crystal	case	theory	remark	result
amorphous phase of InGaZnO4 (270 K/ps quench)	Zn atom (bonded to 4 O and 1 H; to 4 O without the defect; 1.93 Å from the defect) at an O vacancy holding one H (charge -1; as H on metal; the missing O was bonded to 2 In, 1 Ga and 1 Zn; nearest metals Ga at 1.8 Å, Zn at 1.9 Å, In at 2.3 Å, In at 3.5 Å and In at 3.6 Å)	LAK on r2SCAN geometries	such values missed their lab check; a learned potential made the glass; metals trap two of the electrons, and in HSE06 such forms are almost never as stable as charge +1; includes a lasting rearrangement of the glass	⁶⁷Zn quadrupolar coupling constant C_Q 34.4 MHz
one Cu adatom on 0.25 ML O/Ru(0001)	-	transition-state theory on RPBE with r2SCAN+rVV10's prefactor	not checked against measurements; the added element's arrangement is assumed	Γ_hop per path in the easiest direction at 25 °C 2.6e+07 s⁻¹; Γ_hop per path in the easiest direction at 100 °C 2.5e+08 s⁻¹; Γ_hop per path in the easiest direction at 250 °C 3.4e+09 s⁻¹; Γ_hop per path in the easiest direction at 400 °C 1.4e+10 s⁻¹